Simulation summary

a bilayer of PtSSe (S-Pt-Se from the bottom) on ZrS2 with its upper layer shifted 1/6 of the cell's long diagonal from AbC CbA stacking (sites lettered from the bottom, anions in capitals, strained to a common lattice, AbC AcB is at 1/3) was studied in r2SCAN+rVV10 (remark: not checked against measurements), where its energy referenced to the AbC AcB stacking order equals 51.42 meV per unit cell, its vertical distance between the nearest atomic planes of adjacent layers equals 3.325 Å and its potential step (top vacuum minus bottom vacuum) equals 796.0 mV.